When the etch step (*Si)2(*SiF)SiF + NH3(g) → (*Si)2(*SiF)Si(NH2) + HF(g) (NH3 replacing F) on Si(100)-(2×1), with one F on each dimer atom (1.18 nm² cell) is calculated with transition-state theory on RPBE//r2SCAN+rVV10 (remark: r2SCAN+rVV10 missed its lab check on barriers; the products lie above the transition state), the log10 of the rate of crossing the barrier in s⁻¹ (from the gas at 1 Torr, per free site, 25 °C) is -10.8, the log10 of the rate of crossing the barrier in s⁻¹ (from the gas at 1 Torr, per free site, 250 °C) is -5.2 and the log10 of the rate of crossing the barrier in s⁻¹ (from the gas at 1 Torr, per free site, 600 °C) is -2.1.
We ran transition-state theory on HSE06-D3(BJ)//r2SCAN+rVV10 with a CCSD(T) cluster correction on the etch step (*Ge)2(*SiH)GeH + NF2(g) → (*Ge)2(*SiH)Ge• + NHF2(g) (NF2• taking H) on Si0.5Ge0.5(100)-(2×1), with one H on each dimer atom (1.22 nm² cell) (remark: this method missed its lab check on barriers; one random arrangement of the alloy; semilocal DFT tends to lower or remove radicals' barriers) and found that its log10 of the rate of crossing the barrier in s⁻¹ (from the gas at 1 Torr, per free site, 25 °C) is -5.3, its log10 of the rate of crossing the barrier in s⁻¹ (from the gas at 1 Torr, per free site, 250 °C) is -2.0, its log10 of the rate of crossing the barrier in s⁻¹ (from the gas at 1 Torr, per free site, 600 °C) is 0.1 and its log10 of the rate constant of crossing the barrier in s⁻¹ (from the adsorbed state, 25 °C) is 3.5.
When the etch step (*Ge)(*GeH)2GeH + HF(g) → (*Ge)(*GeH)2GeF + H2(g) (HF replacing H) on hydrogen-terminated germanium (110) with one Ge-H bond per top-layer atom (1.36 nm² cell) is calculated with transition-state theory on RPBE//r2SCAN+rVV10 (remark: r2SCAN+rVV10 missed its lab check on barriers), the log10 of the rate of crossing the barrier in s⁻¹ (from the gas at 1 Torr, per free site, 25 °C) is -21.1, the log10 of the rate of crossing the barrier in s⁻¹ (from the gas at 1 Torr, per free site, 250 °C) is -10.6 and the log10 of the rate of crossing the barrier in s⁻¹ (from the gas at 1 Torr, per free site, 600 °C) is -4.9.
When the reaction H2(g) + Cl* → H* + HCl(g) (exchange with a surface group; the two bonds swap partners) at a surface Sn atom next to Ge on Cl-passivated Ge(001)-(2×1) (2.56 nm² cell) is calculated with transition-state theory on r2SCAN+rVV10 (remark: not checked against measurements), the log10 of the rate of crossing the barrier in s⁻¹ (from the gas at 1 Torr, per free site, 300 °C) is -10.0, the log10 of the rate of crossing the barrier in s⁻¹ (from the gas at 1 Torr, per free site, 400 °C) is -7.9 and the log10 of the rate of crossing the barrier in s⁻¹ (from the gas at 1 Torr, per free site, 500 °C) is -6.3.